First-principles data

With B2GP-PLYP-D3(BJ)//ωB97X-D3(BJ), we obtain for the gas-phase DEA reaction YCl₃(NH₃) + e⁻ → YCl₂(NH₃)⁻ + Cl (remark: not checked against measurements) an E_th (thermochemical, 0 K) of 4.75 eV.

With B3LYP-D4/C-PCM, we obtain for the aqueous cleavage of the Si-N bond of Si(OSi(OH)3)(OH)2-NHSiH3 (a cluster model of nitride with silica on it) by OH⁻ (3 further explicit waters, etchant at 1 mol/L, associative path) (remark: this method missed its lab check; ωB97M-V's Si-N barriers are far below those from measured etch rates) a G(top) − G(bottom) at 25 °C for the two points that set the ωB97M-V barrier of 73.8 kJ/mol.

With HSE06 on r2SCAN geometries, we obtain for an O atom (bonded to 1 In and 2 Ga; 3.04 Å from the defect) at interstitial H (charge -1; as a hydroxyl; nearest metals Ga at 2.4 Å, Ga at 2.6 Å, Zn at 2.9 Å, In at 2.9 Å and Zn at 3.0 Å) in InGaZnO₄ (amorphous) (remark: such values missed their lab check; a learned potential made the glass; it may ionize in a larger cell; metals trap two of the electrons, and in HSE06 such forms are almost never as stable as charge +1; includes a lasting rearrangement of the glass) a nuclear quadrupole coupling constant C_Q of ¹⁷O of 5.30 MHz.

Calculations on P on Si's site next to interstitial H in HfSiO4 (space group I41/amd) (in its lowest form at each charge) with DD-r2SCAN (remark: not checked against measurements) yield a trap level E_t − E_v (0/-2) of 6.96 eV, a linear pressure coefficient of ε(0/-2) − E_VBM of 22 meV/GPa and a pressure coefficient of the (0/-2) transition level relative to the conduction band, as depth below the CBM of 3 meV/GPa.